Simulation summary

According to RPBE on r2SCAN+rVV10 geometries, one Zr atom on an ideal, vacancy-free GaS ML membrane (freestanding) (remark: the same calculation in r2SCAN+rVV10 missed its lab check; the atom pulls one of the sheet's from its place; a lower state that displaces an atom of the sheet isn't counted) has a binding energy (at its deepest site, against the free atom, positive if bound) of 2.95 eV.
According to CCSD(T)//ωB97X-D3(BJ), the gas-phase ion-pair formation e⁻ + Mg(OH)(OMe) → Mg(OMe)⁺ + OH⁻ + e⁻ (remark: not checked against measurements) has a thermochemical threshold energy at 0 K of 10.26 eV.
At the r2SCAN+rVV10 level, P21/c monoclinic Hf0.5Zr0.5O2 with 6.25% Al and 6.25% Ga cation-site substitution and 3.12% compensating O-site vacancies (fully relaxed Hf14Zr14Al2Ga2O62 supercell, one special quasi-random structure) (remark: not checked against measurements; the polar phase is strongly distorted) shows an energy relative to the polar Pca21 phase of -39.1 meV per formula unit.
According to r²SCAN, interstitial O at the asymmetric 31° grain boundary (-5 -3 4)/(-3 2 1) in θ-CuAl2 (site ranked 1 of 88 from the most stable by a learned potential, 0.91 solute atoms per nm²) has a shortest O-Al distance of 1.79 Å and a Voronoi volume of the O solute of 12.4 Å³.
According to r2SCAN+rVV10, Ru(0001)-(2×2)-O (0.25 ML, hcp sites) after adsorption of 15.9 F/nm² (1.01 nm^2 surface supercell) (remark: a rebuilt layer, which a real surface needn't reach) has a number of broken back bonds in the cell of 18.
According to rev-vdW-DF2, substitutional Ir on the Pd site in a freestanding pentagonal PdSe2 monolayer (remark: a lower bound, as the guest's own compounds aren't counted; not checked against measurements) has a formation energy when neutral (Se-rich, with Ir from fcc Ir) of 1.08 eV and a formation energy when neutral (Pd-rich, with Ir from fcc Ir) of 1.46 eV.
At the r²SCAN level, 1/6[11-2](111) slip in cubic Pt (space group Fm-3m, #225) (ε_xx = ε_yy = −2%, with x and y in the plane) shows a slip vector length of 1.577 Å.
At the HSE level, interstitial H in amorphous Ga-Zn oxide (Ga:Zn = 5:1) (174-atom sample no. 1) (remark: a learned potential made the glass; not checked against measurements; the RPA puts such levels lower in energy) shows a transition level below conduction band (+1/-1, between each charge's most stable site, counting only the hydride at -1) of -0.44 eV and a transition level below conduction band (+1/-1, between each charge's most stable site) of -0.36 eV.
At the transition-state theory on ωB97M(2)//PBE0-D3(BJ) level, the gas-phase reaction InEt2(hmds) → InHEt(hmds) + C2H4 (hmds: bis(trimethylsilyl)amido) (remark: not checked against measurements) shows a log10 of the high-pressure rate constant in s⁻¹ (200 °C) of -7.3, a log10 of the high-pressure rate constant in s⁻¹ (300 °C) of -3.7 and a log10 of the high-pressure rate constant in s⁻¹ (400 °C) of -1.2.
At the RPBE//rev-vdW-DF2 level, RuCl(CO)2(a) → RuCl(CO)(a) + CO(a) at the Al-terminated RuAl(100) surface (remark: this method puts whole depositions too far uphill) shows a reaction energy (each species adsorbed separately) of 1.12 eV.
According to r2SCAN + defect scattering theory, interstitial Cl in Al2Ca (space group Fd-3m) (remark: not checked against measurements) has a residual resistivity in the dilute limit of 15.4 μΩ cm per at.%.
According to r2SCAN+rVV10//rev-vdW-DF2, CH2NH adsorbed on Mo/N-terminated β-Mo2N(001) (remark: the same calculation in rev-vdW-DF2 missed its lab check) has an adsorption energy (negative if bound) of -2.71 eV and a formation energy (against CH4(g), NH3(g) and H2(g)) of -0.03 eV.